Calculated properties

DFT-PBEsol predicts that Na₂Ti₂O₅ in C2/m, no. 12 (remark: without LO-TO splitting) has a highest phonon wavenumber at q = 0 (without LO–TO splitting) of 899 1/cm.
CHGNet 0.3.0 (machine-learned potential) gives RbNiPF₆ in P3, no. 143 (remark: without LO-TO splitting) a highest phonon wavenumber at q = 0 (without LO–TO splitting) of 675 1/cm.